Computed values

TlCs$_{3}$F$_{4}$ [R3m, No. 160], -1% biaxial strain parallel to (0001); HSE06; out-of-plane strain normal to (0001): 1.051 %
GaSc$_{2}$N$_{3}$ [P$\bar{3}$m1, No. 164], +0.5% biaxial strain parallel to (0001); r²SCAN; out-of-plane strain normal to (0001): -0.220 %
ilmenite-type ZnGeO$_{3}$, -1.2% biaxial strain parallel to (0001); r²SCAN; out-of-plane strain normal to (0001): 0.900 %
LaFClI [R3m, No. 160], -1.5% biaxial strain parallel to (0001); HSE06+D3; out-of-plane strain normal to (0001): 0.949 %